tetragonal Ti2Pt2InBi (I-42d); r2SCAN + SOC (remark: The undoped crystal's own electrons and holes change the coefficient by 10 μV/K or more up to 10¹⁸ per cm³ at 600 K and up to 10¹⁹ at 900 K, and the second set's often at heavier doping and lower temperature too. Those values hang on the gap, and on giving electrons and holes the same relaxation time); undoped electrical conductivity over relaxation time at 600 K 0.0065 ×10¹⁸ per Ω m s; undoped electrical conductivity over relaxation time at 900 K 0.14 ×10¹⁸ per Ω m s